With LAK on r2SCAN geometries, we obtain for an O atom (neighbours Zn at 2.03 Å (which has 4 O), In at 2.12 Å (5 O), Zn at 2.15 Å (5 O), In at 2.16 Å (6 O); 4.91 Å from the defect) at an O vacancy (charge +1; the missing O was bonded to 1 Ga and 2 Zn; nearest metals Ga at 1.8 Å, Zn at 1.9 Å, Zn at 2.2 Å, Zn at 3.2 Å and Zn at 3.5 Å) in amorphous InGaZnO4 of low density (5.53 g/cm³) (remark: not checked against measurements; a learned potential made the glass; this form is never the stable one in HSE06) an isotropic hyperfine interaction constant of the ¹⁷O nucleus of -69.0 MHz, a principal ¹⁷O hyperfine coupling constant of smallest magnitude of -54.0 MHz, an oxygen-17 principal hyperfine parameter A of intermediate magnitude of -55.0 MHz and a ¹⁷O HFC tensor principal value of greatest magnitude of -99.0 MHz.